Crystal	Symmetry	Case	Theory	Remark	Result
ZnMgO2	Pmc2_1	Gd_Mg defect, chemically ordered alloy, elemental reservoirs (Δμ_i = 0 for all species)	rev-vdW-DF2 with HSE06 band edges	the guest's 4f shell is frozen; not checked against measurements	defect formation enthalpy with the Fermi energy at midgap -1.69 eV; defect charge state q (E_F at midgap) 1 e
m-ZrO2 (-111) slab in vacuum (P21/c, 6 cation layers)	-	clean surfaces, 2 Sc substituting for Zr and 1 O vacancy per 44 Å² cell, dopants in the central layers	r²SCAN+rVV10	not checked against measurements	ECN_av(Sc) 5.85; mean distance from Sc to its bonded neighbours 2.114 Å; mean net atomic charge of Sc from Bader analysis 2.09 e; shortest Sc–Sc distance 4.30 Å; separation of the closest Sc–V_O pair 2.25 Å; average change in bond vectors far from the dopants 0.05 Å
aqueous-phase Si–O bond scission by H3PO4 + H3O⁺ in the SiO2 model cluster Si(OSiH3)3-OSiH3	-	1 M pre-complexed etchant, +3 explicit H2O, associative route, alternative to the lowest route found	r²SCAN-D4/SMD//B3LYP-D4	this method missed its lab check	activation free energy at 25 °C (largest rise from the reactants or any earlier minimum) 87.8 kJ mol⁻¹
a-InGaZnO4 with 6.9 surface OH sites per nm²	-	band of the bend of OH bonded to Ga and In (mixed with the antisymmetric deformation of SiH3 bonded to O; the higher in wavenumber of 2 such; 2 modes per cell) at the reacting site before the step O-H* + O-SiH3* → (O)2SiH2* + H2 (earlier: SiH3(NiPr2) binds at O-H and loses NiPr2 as HNiPr2), 1.2 nm² supercell	r²SCAN+rVV10	such values missed their lab check in r2SCAN+rVV10; one small patch, and a learned potential made the glass	intensity-weighted centroid of the harmonic frequencies 974 cm-1; ν̃_harm with H replaced by ²H 719 cm-1
reaction Si3H8* → SiH3SiH2SiH2* + H* on Si-terminated CoSi2(111) precovered with 2.7 Me-amd per nm²	-	1.49 nm² cell, Me-amd: N,N'-dimethylacetamidinate	harmonic transition-state theory on RPBE//rev-vdW-DF2	the layer has a lower arrangement that the search missed	log10 γ (reaction probability per gas-phase collision with the surface, no blocking by the layer, 300 °C) -23.8
Si30C10O55H30 model of organosilicate glass (SiCOH) with a methyl-to-silicon ratio of 1:3	-	reaction Si-CH3 + H2S → Si-SH + CH4 of one molecule with one Si-CH3 bond, for one representative 1.84 Å Si–C bond, attacked Si coordinated by 3 O and 1 C, leaving C by 3 H and 1 Si, at 110°, 111° and 111° to the breaking bond	r²SCAN+rVV10	this method missed its lab check on reaction energies; the glass is a bond-switching model	E(reacted glass) + E(gas-phase by-product) − E(pristine glass) − E(gas-phase reactant) -0.61 eV
gaseous TiBr3	-	name: titanium tribromide	binary-encounter-Bethe (BEB) theory on G0W0 levels//ωB97X-D3(BJ)	not checked against measurements	σ_ion (total, electron impact, 10 eV) 0.0163 Å²; σ_ion (total, electron impact, 12 eV) 0.531 Å²; σ_ion (total, electron impact, 15 eV) 3.53 Å²; σ_ion (total, electron impact, 20 eV) 7.71 Å²; σ_ion (total, electron impact, 30 eV) 12.6 Å²; σ_ion (total, electron impact, 50 eV) 15.7 Å²
monoclinic hafnium oxide	-	Ca_Hf defect, charge -1, spin 1/2, about C1 symmetry, nucleus: O with 3 Hf at 2.04 to 2.19 Å, 2.74 Å from the atom with the most spin	hybrid DFT (HSE06)	this charge is never the stable one	isotropic hyperfine parameter a for ¹⁷O -9.30 MHz; anisotropic part b of the ¹⁷O hyperfine interaction (A∥ = a_iso + 2b) -7.75 MHz; Voronoi spin population of the atom 0.043 electrons; PAW-sphere s spin population of the atom 0.001 electrons; local p-channel spin population (PAW-sphere projection) 0.040 electrons
RuAl	Pm-3m	Ir migration by the vacancy mechanism, on Al's site, paired with a vacancy of Al	DFT (r2SCAN)	not checked against measurements; an upper bound; activation energies built on it missed their lab check	migration barrier in all three dimensions 4.00 eV; peak energy of the highest impurity–vacancy exchange step, measured from the most strongly bound impurity–vacancy pair 1.97 eV
reaction HfCp2Cl2* → HfCp2Cl* + Cl* on Si-terminated HfSi(210) (axes b < c < a)	-	-	harmonic transition-state theory on r²SCAN+rVV10//rev-vdW-DF2	the same calculation in rev-vdW-DF2 missed its lab check on barriers	base-10 logarithm of the forward reaction rate constant in s⁻¹ at 200 °C 11.3; base-10 logarithm of the forward reaction rate constant in s⁻¹ at 300 °C 11.5; base-10 logarithm of the forward reaction rate constant in s⁻¹ at 400 °C 11.6; common logarithm of the rate constant of the back reaction in s⁻¹ per site, at 300 °C and unit coverages 11.6; log10 of the fraction of gas-phase collisions with the surface that lead to reaction at 300 °C 0.0
gaseous [MgBr2]2	-	name: magnesium dibromide dimer	binary-encounter-Bethe (BEB) theory on Hartree-Fock orbitals with an ωB97M-V threshold	this method missed its lab check	maximum total ionisation cross section by electron impact 20.2 Å²
Ge on Si's site near the interface of SiO2 on Si3N4	-	0.9 Å into the amorphous SiO2 from interface 2, at a site bonded to 1 N + 3 O	hybrid DFT (HSE06)	one site in one model; a metastable level; this method missed its lab check	ε(0/-1) − E_VBM, a-Si3N4 3.34 eV; E_CBM(a-Si3N4) − ε(0/-1) 1.11 eV; ε(0/-1) − E_VBM, a-SiO2 5.67 eV; E_CBM(a-SiO2) − ε(0/-1) 1.80 eV; ε(-1/-2) − E_VBM, a-Si3N4 3.09 eV; E_CBM(a-Si3N4) − ε(-1/-2) 1.36 eV
4H-silicon carbide	-	(Ga_Si + Sc_Si) complex, ground-state structure at each charge state q	DD-r²SCAN	the pair may not be bound; its two charges lie on unlike sites or axes; not checked against measurements	(-/2-) defect level above the top of the valence band 1.42 eV; dε(-1/-2)/dP, referenced to the VBM 8 meV/GPa; d(E_C − E_T)/dp, -1/-2 level -5 meV/GPa
single Zr atom adsorbed on Cu(100)	-	-	transition-state theory on RPBE with r²SCAN+rVV10's prefactor	the same calculation in r2SCAN+rVV10 missed its lab check on barriers	site-to-site jump frequency per path along the easiest direction at 25 °C 130000 s⁻¹; site-to-site jump frequency per path along the easiest direction at 100 °C 3.8e+06 s⁻¹; site-to-site jump frequency per path along the easiest direction at 250 °C 1.8e+08 s⁻¹; site-to-site jump frequency per path along the easiest direction at 400 °C 1.6e+09 s⁻¹
otherwise H-saturated Si(110) surface	-	band of the Si-H stretch of SiH bonded to three Si (2 modes per cell) beside the reacting site before the step PH3(g) → PH2* + H* (at two bonded surface atoms (bare Si and bare Si)), 1.3 nm² supercell	DFT-PBEsol	-	intensity-weighted centroid of the harmonic frequencies 2081 cm-1
a-GaZnO (Ga:Zn = 2:1)	-	O atom (bonded to 3 Ga; 3.88 Å from the defect) at an O vacancy (charge +2; the missing O was bonded to 2 Ga and 1 Zn; nearest metals Zn at 1.8 Å, Ga at 2.1 Å, Ga at 2.6 Å, Zn at 3.0 Å and Ga at 3.3 Å)	LAK on r²SCAN geometries	such values missed their lab check; a learned potential made the glass	¹⁷O QCC (C_Q) 4.37 MHz